DFT results

Calculations on Al₂GaCu [Cmcm, orthorhombic] with HSE06 yield an atomic volume of 15.9 Å3/atom. Calculations on AlB₂N₃ [Cm, monoclinic] with r²SCAN+rVV10 yield an atomic volume of 8.6 Å3/atom. Calculations on MgFe₂Y₃ [P4/mmm, tetragonal] with GGA-PBEsol yield an atomic volume of 21.4 Å3/atom. Calculations on ordered Ge₀.₇₅Si₀.₂₅ [R3m, rhombohedral] (+2% (0001) biaxial strain) with GGA-PBEsol yield an atomic volume of 22.7 Å3/atom.